With r2SCAN, we obtain for the La$_3$Pd$_2$CuIn$_3$(10-10) surface [P-62m] (13.2 Å slab) a work function of 2.65 eV.